DFT results

[r2SCAN+rVV10//rev-vdW-DF2] the reaction Al(CH3)Cl2* → Al(CH3)Cl* + Cl* on Rh(100) (remark: the same calculation in rev-vdW-DF2 missed its lab check): forward activation barrier from the adsorbed reactant = 0.08 eV, energy of the activated complex relative to the reactant in the gas phase = -2.66 eV
[rev-vdW-DF2] MoOCl3* → MoCl3* + O* on Mo(110) precovered with 8.0 Cl/nm², surface cell area 1.12 nm² (remark: this method missed its lab check on clean surfaces' barriers; the layer rearranges into a higher form than its reference, and a lower one may exist): forward activation barrier from the adsorbed reactant = 0.85 eV, energy of the activated complex relative to the reactant in the gas phase = -0.15 eV, coverage-induced shift of the transition-state energy from its clean-surface value, both relative to the gas phase = 4.64 eV
[optB88-vdW//rev-vdW-DF2] ZrCl* decomposition into Zr* and Cl* on the Al-terminated (110) surface of D0₂₃-structured ZrAl3 (remark: the same calculation in rev-vdW-DF2 missed its lab check): forward activation barrier from the adsorbed reactant = 1.25 eV
[r2SCAN+rVV10//rev-vdW-DF2] the reaction RhCl(CO)2* → RhCl(CO)* + CO* on Si-terminated MnP-type RhSi(011) (axes b < a < c) precovered with 12.6 H per nm², 1.58 nm² cell (remark: the same calculation in rev-vdW-DF2 missed its lab check on clean surfaces' barriers; the layer rearranges into a higher form than its reference, and a lower one may exist; it may split as it lands; the barrier may be too high, as the path starts above the reactants' lowest state; the saddle has no imaginary mode on a rigid slab): forward activation barrier from the adsorbed reactant = 1.50 eV